First-principles data

MS2 run on hcp copper, (0001) surface plane, 16.5 Å slab (remark: doubtful: it includes the strain energy of another functional's geometry) finished: surface energy per unit area = 1.67 J/m²; vs experiment: Cu (Fm-3m): mean surface energy 1.65 J/m²
DFT-PBE run on VSi3C4 in P3m1, trigonal, (11-20) surface plane, 4.7 Å slab finished: surface energy per unit area = 2.40 J/m²
DFT-PBEsol run on InAl2P2As in Imm2, orthorhombic, (010) surface plane, 12.0 Å slab finished: surface energy per unit area = 0.98 J/m²
PET-MAD-S 1.6 (machine-learned potential) run on breithauptite (nickel antimonide) in P6_3/mmc, hexagonal, (10-10) surface plane, 10.2 Å slab finished: surface energy per unit area = 0.95 J/m²
MACE-MPA-0 (machine-learned potential) run on Ni2AuIn2 in P3m1, trigonal, (11-20) surface plane, 8.6 Å slab finished: surface energy per unit area = 0.92 J/m²
SevenNet-l3i5+D3(BJ) (machine-learned potential) run on silica (SiO2) in Pna2_1, orthorhombic, (100) surface plane, 10.2 Å slab finished: surface energy per unit area = 2.16 J/m²; vs experiment: SiO2 (amorphous, fused silica): mean surface energy 0.3 J/m² (approximate, solid-vapour)
DFT-PBEsol run on KFe2As2 in I4/mmm, tetragonal, (101) surface plane, 7.1 Å slab finished: surface energy per unit area = 1.05 J/m²
DFT (LDA) run on O3-potassium chromium disulfide, (11-20) surface plane, 3.6 Å slab (remark: doubtful: it includes the strain energy of another functional's geometry) finished: surface energy per unit area = 0.55 J/m²